First-principles data

crystal & system & functional & remark & result \\
\hline
(2×1)-reconstructed Ge(100) with one H on every dimer atom after H→F exchange of 6.3 per nm² & 1.28 nm² supercell & r2SCAN+rVV10 & from a provisional projection & avg. ICOHP (Ge–Ge back bonds, intact), before modification, surface Ge binding 1 added F -5.08 eV; final-state average ICOHP of the unbroken back bonds to Ge of surface Ge atoms having 1 added F neighbours -5.14 eV \\
Si$_{0.5}$Ge$_{0.5}$(100)-p(2×2) buckled dimers + 13.1 O/nm² (adsorbed on the bare surface) & 1.23 nm² supercell & r2SCAN+rVV10 & a rebuilt layer, which a real surface needn't reach; from a provisional projection; one random arrangement of the alloy & initial-state average ICOHP of the back bonds to Ge left unbroken, for surface Si that gains 2 added O neighbors -5.12 eV; average Si-Ge back-bond ICOHP after surface modification (unbroken bonds, surface Si with 2 added O) -5.44 eV \\